Computed values

Task: estimate the G0W0@ωB97X-D3(BJ)//ωB97X-D3(BJ) result for gaseous SiCl2(PMe3) (name: dichloro(trimethylphosphine)silicon) (remark: not checked against measurements).
Answer: binding energy of occupied level 15, counted from the highest, with levels of like energy grouped 23.5 eV, binding energy of occupied level 16, counted from the highest, with levels of like energy grouped 23.7 eV, binding energy of occupied level 17, counted from the highest, with levels of like energy grouped 24.4 eV and binding energy of occupied level 18, counted from the highest, with levels of like energy grouped 25.4 eV

Task: estimate the G0W0@ωB97X-D3(BJ)//ωB97X-D3(BJ) result for gaseous BMe(NMe2)2 (name: bis(dimethylamino)(methyl)borane) (remark: not checked against measurements).
Answer: binding energy of occupied level 15, counted from the highest, with levels of like energy grouped 20.3 eV, binding energy of occupied level 16, counted from the highest, with levels of like energy grouped 21.0 eV, binding energy of occupied level 17, counted from the highest, with levels of like energy grouped 22.1 eV, binding energy of occupied level 18, counted from the highest, with levels of like energy grouped 22.8 eV, binding energy of occupied level 19, counted from the highest, with levels of like energy grouped 27.4 eV and binding energy of occupied level 20, counted from the highest, with levels of like energy grouped 28.0 eV